First-principles data

TaW2B4 in #71
functional: DFT-r2SCAN
589 nm reflectivity: 68.69 %
index of refraction at 589 nm: 2.755
index of refraction at 193 nm: 2.170

WAu5 in #189, -1.2% biaxial strain in the (0001) plane
functional: DFT-r2SCAN
589 nm reflectivity: 51.12 %
index of refraction at 589 nm: 3.577
imaginary part of the refractive index at 589 nm: 2.885
index of refraction at 193 nm: 1.479
imaginary part of the refractive index at 193 nm: 2.060

SbTeSe3 in P21/m, at 4.5 GPa
functional: DFT-PBEsol
589 nm reflectivity: 62.44 %
index of refraction at 589 nm: 4.407
imaginary part of the refractive index at 589 nm: 4.207
index of refraction at 193 nm: 1.132
imaginary part of the refractive index at 193 nm: 1.826

Ta3W2Mo3 in #47
functional: DFT-r2SCAN
589 nm reflectivity: 54.44 %
index of refraction at 193 nm: 1.343

Nb6GaCo in #200
functional: DFT-r2SCAN
589 nm reflectivity: 66.82 %
index of refraction at 589 nm: 2.974
imaginary part of the refractive index at 589 nm: 4.479
index of refraction at 193 nm: 1.641
imaginary part of the refractive index at 193 nm: 2.825

Ta3Au5 in #123
functional: rSCAN
589 nm reflectivity: 53.28 %
index of refraction at 589 nm: 3.765
imaginary part of the refractive index at 589 nm: 3.087
index of refraction at 193 nm: 1.565
imaginary part of the refractive index at 193 nm: 2.173

V2MoGe in #40
functional: DFT-r2SCAN
589 nm reflectivity: 60.84 %
index of refraction at 589 nm: 4.353
imaginary part of the refractive index at 589 nm: 3.975
index of refraction at 193 nm: 1.725
imaginary part of the refractive index at 193 nm: 2.401

PrRhNiGeSb in P4/nmm
functional: DFT-PBEsol
589 nm reflectivity: 53.60 %
index of refraction at 589 nm: 2.841
imaginary part of the refractive index at 589 nm: 3.121
index of refraction at 193 nm: 1.917
imaginary part of the refractive index at 193 nm: 1.943

Ga4Al2N5P in #8, at 6 GPa
functional: DFT-PBEsol
589 nm reflectivity: 22.27 %
index of refraction at 589 nm: 2.781
imaginary part of the refractive index at 589 nm: 0.121
index of refraction at 193 nm: 2.785
imaginary part of the refractive index at 193 nm: 1.891

InNbP2O8 in #12, at 3 GPa
functional: DFT-PBEsol
remark: doubtful: the result may have an error that comes from the set-up or the analysis
589 nm reflectivity: 11.19 %
index of refraction at 589 nm: 1.862
imaginary part of the refractive index at 589 nm: 0.443

TiAl3-type Pd3In in #139, +3.6% shear strain between [100] and [001]
functional: r2SCAN+rVV10
589 nm reflectivity: 62.68 %
index of refraction at 589 nm: 2.435
imaginary part of the refractive index at 589 nm: 3.781
index of refraction at 193 nm: 1.343
imaginary part of the refractive index at 193 nm: 1.442

trirutile Ta2VO6, +1% biaxial strain in the (001) plane
functional: DFT-PBEsol
remark: not the ground state
589 nm reflectivity: 11.45 %
index of refraction at 589 nm: 1.704
imaginary part of the refractive index at 589 nm: 0.621
index of refraction at 193 nm: 1.987
imaginary part of the refractive index at 193 nm: 1.428